DFT results

Calculations on the reaction Ru(EtCp)(dmpd)* → Ru(CH3C(CH)CHC(CH2)CH3)(EtCp)* + H* on Ru(0001) precovered with 5.0 H per nm² (1.59 nm² cell, dmpd: 2,4-dimethylpentadienyl) with optB88-vdW//rev-vdW-DF2 (remark: the same calculation in rev-vdW-DF2 missed its lab check on clean surfaces' barriers; the search may have missed a lower arrangement of the layer) yield an E_a from the adsorbed reactant of 0.62 eV and an E_TS(covered) − E_TS(clean), both relative to the gas phase of 0.11 eV.
With optB88-vdW//rev-vdW-DF2, we obtain for the elementary step MoO(C6H6)* + * → Mo(C6H6)* + O* on Mo(111) (remark: the same calculation in rev-vdW-DF2 missed its lab check) an E_a from the adsorbed reactant of 0.71 eV.
With r2SCAN+rVV10//rev-vdW-DF2, we obtain for the elementary step OSiO* + * → SiO* + O* on Rh(211) (remark: the same calculation in rev-vdW-DF2 missed its lab check; the slab's lower magnetic state isn't used) an E_a from the adsorbed reactant of 1.61 eV.
With rev-vdW-DF2, we obtain for the reaction Ru(EtCp)2* → Ru(cyclo[C(CHCH3)CHCHCHCH])(EtCp)* + H* on Ru/Si-terminated CsCl-type RuSi(110) (remark: this method missed its lab check) an E_a from the adsorbed reactant of 0.84 eV and a transition-state energy referenced to the vapour-phase reactant of -0.07 eV.
Calculations on splitting of chemisorbed CH2NH2 into adsorbed CH2NH and a hydrogen adatom on Si-terminated C54-type TiSi2(111) with r2SCAN+rVV10//rev-vdW-DF2 (remark: the same calculation in rev-vdW-DF2 missed its lab check) yield an E_a from the adsorbed reactant of 1.03 eV.
With optB88-vdW//rev-vdW-DF2, we obtain for the elementary step *AlH(acac) → *AlH + *acac on the Al/Ni termination of NiAl(110) (acac: acetylacetonate) (remark: the same calculation in rev-vdW-DF2 missed its lab check) an E_a from the adsorbed reactant of 1.32 eV.
Calculations on the transfer of one hydrogen atom from adsorbed CH3C(CH)(CH2)NH2 to the Mo/N-terminated β-Mo2N(001) surface to leave adsorbed CH3C(C)(CH2)NH2 with rev-vdW-DF2 (remark: this method missed its lab check) yield an E_a from the adsorbed reactant of 0.28 eV.
Calculations on CH3C(CH)O* → CH3C(C)O* + H* on the Al-terminated RuAl(100) surface with RPBE//rev-vdW-DF2 (remark: a much lower path may exist) yield an E_a from the adsorbed reactant of 1.75 eV.
With rev-vdW-DF2, we obtain for the reaction CH3C(CH3)NH* → CH3C(CH3)N* + H* on N/Ti-terminated TiN(100) (remark: this method missed its lab check) an E_a from the adsorbed reactant of 1.11 eV and a transition-state energy referenced to the vapour-phase reactant of 0.07 eV.
Calculations on the reaction Al(C2H5)2(Cp)* → Al(C2H5)2* + (Cp)* on Al/Sc-terminated Al3Sc(111) with optB88-vdW//rev-vdW-DF2 (remark: the same calculation in rev-vdW-DF2 missed its lab check) yield an E_a from the adsorbed reactant of 0.06 eV and a transition-state energy referenced to the vapour-phase reactant of -1.48 eV.
With RPBE//rev-vdW-DF2, we obtain for dissociation of adsorbed CH2C into CHC* and H* on Al-terminated θ-CuAl2(001) an E_a from the adsorbed reactant of 1.49 eV.
With r2SCAN+rVV10//rev-vdW-DF2, we obtain for on Co(0001), the step Co(CH3NC(CH3)NCH2)(a) → Co(a) + CH3NC(CH3)NCH2(a) (remark: the same calculation in rev-vdW-DF2 missed its lab check) an E_a from the adsorbed reactant of 0.68 eV.
With RPBE//rev-vdW-DF2, we obtain for the decomposition step of surface-bound cyclic CCCH2CH2CCHCH2CH to cyclic CCCH2CHCCHCH2CH plus adsorbed H on Ir(111) an E_a from the adsorbed reactant of 0.83 eV.
With rev-vdW-DF2, we obtain for SiClCH3* → SiCH3* + Cl* on the Si-terminated Mo3Si(110) surface (remark: this method missed its lab check) an E_a from the adsorbed reactant of 0.31 eV.
Calculations on SiCl3N(CH3)2* → N(CH3)2* + SiCl3* on Ni/Si-terminated NiSi(111) with RPBE//rev-vdW-DF2 (remark: only an estimate, as no saddle converged; further bonds break past the saddle; the reactant is unbound in this method, so this means little) yield an E_a from the adsorbed reactant of 0.92 eV.
Calculations on the reaction CH2N* → CH2* + N* on Al/Co-terminated CoAl(110) with RPBE//rev-vdW-DF2 yield an E_a from the adsorbed reactant of 1.92 eV.
With RPBE//rev-vdW-DF2, we obtain for decomposition of surface-bound CO to atomic C and O on the aluminum-terminated (110) facet of Al3Ta an E_a from the adsorbed reactant of 1.10 eV and a transition-state energy referenced to the vapour-phase reactant of 0.59 eV.
Calculations on Cu–I bond cleavage in adsorbed CuI on Cu(111), leaving Cu* and I* with RPBE//rev-vdW-DF2 yield an E_a from the adsorbed reactant of 0.15 eV and a transition-state energy referenced to the vapour-phase reactant of -1.57 eV.
Calculations on the reaction SiN(CH3)2* → N(CH3)2* + Si* on Si-terminated HfSi(210) (axes b < c < a) with r2SCAN+rVV10//rev-vdW-DF2 (remark: the same calculation in rev-vdW-DF2 missed its lab check) yield an E_a from the adsorbed reactant of 0.93 eV.
Calculations on CoSi2(110), Co/Si-terminated: CO* → C* + O* with rev-vdW-DF2 (remark: this method missed its lab check; a much lower path may exist) yield an E_a from the adsorbed reactant of 2.06 eV and a transition-state energy referenced to the vapour-phase reactant of 0.35 eV.
With rev-vdW-DF2, we obtain for the reaction Ta((CH3)3CNH)(NH2)* → Ta(NH2)* + (CH3)3CNH* on N-terminated ε-TaN(10-11) (remark: this method missed its lab check) an E_a from the adsorbed reactant of 0.75 eV.
Calculations on the reaction ring-C6* → chain-C6* on Si-terminated tetragonal WSi2(112) (chain-C6: a chain of bare carbon atoms, ring-C6: a ring of bare carbon atoms) with r2SCAN+rVV10//rev-vdW-DF2 (remark: the same calculation in rev-vdW-DF2 missed its lab check; the surface itself rearranges; a pose that displaces a surface atom is lower) yield an E_a from the adsorbed reactant of 1.17 eV.
Calculations on the decomposition of chemisorbed or physisorbed CH3C(CH2)CH3 to surface-bound CH3C(CH2)CH2 and H on Al/Rh-terminated RhAl(110) with RPBE//rev-vdW-DF2 (remark: the reactant is unbound in this method, so this means little) yield an E_a from the adsorbed reactant of 0.86 eV.
Calculations on the reaction CHCHC(CHC)CHC* → CCHC(CHC)CHC* + H* on Ni(111) with optB88-vdW//rev-vdW-DF2 (remark: the same calculation in rev-vdW-DF2 missed its lab check) yield an E_a from the adsorbed reactant of 0.64 eV.